First-principles data

Task: estimate the RPBE + transition-state theory with a kT/h prefactor result for an As dangling bond (backed by two Ga and one Al) near the interface of Al2O3 on As-terminated GaAs(001) (1.0 Å into the GaAs from interface 2, the lower As-terminated (001) face of GaAs against Al2O3, total charge 0, reaction: As-H + H2O → As-OH + H2) (remark: one path at one site in one model; more than one step, with one saddle converged; not checked against measurements).
Answer: log₁₀ of the forward reaction rate (s⁻¹) including zero-point energy at 125 °C -16.0, log₁₀ of the forward reaction rate (s⁻¹) including zero-point energy at 400 °C -4.0, log10 of the ZPE-corrected reverse rate constant in s⁻¹ at 125 °C -20.4 and log10 of the ZPE-corrected reverse rate constant in s⁻¹ at 400 °C -6.5

Task: estimate the r2SCAN + transition-state theory with a kT/h prefactor result for an O vacancy near the interface of orthorhombic Hf0.5Zr0.5O2(100) on amorphous Al2O3 (5.1 Å into the amorphous Al2O3 from interface 1, total charge +1, reaction: H in the O vacancy → the vacancy + H on a nearby anion) (remark: one path at one site in one model; an end point may not be fully relaxed; not checked against measurements).
Answer: log₁₀ of the forward reaction rate (s⁻¹) including zero-point energy at 125 °C -25.1, log₁₀ of the forward reaction rate (s⁻¹) including zero-point energy at 400 °C -9.4, log10 of the ZPE-corrected reverse rate constant in s⁻¹ at 125 °C 11.0 and log10 of the ZPE-corrected reverse rate constant in s⁻¹ at 400 °C 12.0

Q: What does HSE06 + transition-state theory with a kT/h prefactor give for V_N near the interfaces of Si3N4 on polar-terminated Al0.25Ga0.75N (0.8 Å into the Al0.25Ga0.75N from interface 2, the N face, (000-1), of Al0.25Ga0.75N against Si3N4, total charge +2, reaction: H in the N vacancy → the vacancy + H on a nearby anion) (remark: one path at one site in one model; not checked against measurements)?
A: The log₁₀ of the forward reaction rate (s⁻¹) including zero-point energy at 125 °C is -10.4, the log₁₀ of the forward reaction rate (s⁻¹) including zero-point energy at 400 °C is -0.7, the log10 of the ZPE-corrected reverse rate constant in s⁻¹ at 125 °C is -28.4 and the log10 of the ZPE-corrected reverse rate constant in s⁻¹ at 400 °C is -11.3.

Q: What does RPBE + transition-state theory with a kT/h prefactor give for Si dangling bond back-bonded to two Si and one O near the HfSiO4/Si(001) interface (0.6 Å into the Si from interface 2, the lower (001) face of Si against HfSiO4, total charge 0, reaction: Si-H + HF → Si-F + H2) (remark: one path at one site in one model; an end point may not be fully relaxed; more than one step, with one saddle converged; HSE06 and r2SCAN have different tops; not checked against measurements)?
A: The log₁₀ of the forward reaction rate (s⁻¹) including zero-point energy at 125 °C is -1.9, the log₁₀ of the forward reaction rate (s⁻¹) including zero-point energy at 400 °C is 4.4, the log10 of the ZPE-corrected reverse rate constant in s⁻¹ at 125 °C is -12.0 and the log10 of the ZPE-corrected reverse rate constant in s⁻¹ at 400 °C is -1.6.

Q: What does r2SCAN+rVV10 + transition-state theory with a kT/h prefactor give for a Si dangling bond (backed by two Si and one Ge, a centre of the Pb family) near the interface of SiO2 on strained Si0.75Ge0.25(001), lattice-matched in-plane to Si (0.9 Å into the Si0.75Ge0.25 from interface 1, total charge 0, reaction: Si• + H2S → Si-SH + H) (remark: one path at one site in one model; the released atom ends up bonded, not free; not checked against measurements)?
A: The log₁₀ of the forward reaction rate (s⁻¹) including zero-point energy at 125 °C is 8.8, the log₁₀ of the forward reaction rate (s⁻¹) including zero-point energy at 400 °C is 10.7, the log10 of the ZPE-corrected reverse rate constant in s⁻¹ at 125 °C is 2.2 and the log10 of the ZPE-corrected reverse rate constant in s⁻¹ at 400 °C is 6.8.

Task: estimate the HISS + transition-state theory with a kT/h prefactor result for a dangling bond of N3≡Ga• type near the SiO2 interface with both polar faces of Al0.25Ga0.75N (0.6 Å into the Al0.25Ga0.75N from interface 1, the metal face, (0001), of Al0.25Ga0.75N against SiO2, total charge 0, reaction: Ga-F + H2O → Ga-OH + HF) (remark: one path at one site in one model; more than one step, with one saddle converged; not checked against measurements).
Answer: log₁₀ of the forward reaction rate (s⁻¹) including zero-point energy at 125 °C -4.4 and log₁₀ of the forward reaction rate (s⁻¹) including zero-point energy at 400 °C 2.9

Task: estimate the RPBE + transition-state theory with a kT/h prefactor result for a near-interface O vacancy in polar-face SiO2/4H-SiC interface model 3 (0.6 Å into the amorphous SiO2 from interface 2, the C face, (000-1), of 4H-SiC against SiO2, total charge 0, reaction: Si-C + HF → Si-F + H-C) (remark: one path at one site in one model; may include a change elsewhere in the stack; not checked against measurements).
Answer: log₁₀ of the forward reaction rate (s⁻¹) including zero-point energy at 125 °C -18.1, log₁₀ of the forward reaction rate (s⁻¹) including zero-point energy at 400 °C -5.2, log10 of the ZPE-corrected reverse rate constant in s⁻¹ at 125 °C -27.0 and log10 of the ZPE-corrected reverse rate constant in s⁻¹ at 400 °C -10.5

Q: What does r2SCAN + transition-state theory with a kT/h prefactor give for a regular O atom near the interface of amorphous SiO2 on rutile SnO2(101) (5.8 Å into the amorphous SiO2 from interface 1, total charge +1, reaction: O-H → H on another O, sought towards the channel's middle) (remark: one path at one site in one model; not checked against measurements)?
A: The log₁₀ of the forward reaction rate (s⁻¹) including zero-point energy at 125 °C is 7.7, the log₁₀ of the forward reaction rate (s⁻¹) including zero-point energy at 400 °C is 10.1, the log10 of the ZPE-corrected reverse rate constant in s⁻¹ at 125 °C is 1.3 and the log10 of the ZPE-corrected reverse rate constant in s⁻¹ at 400 °C is 6.3.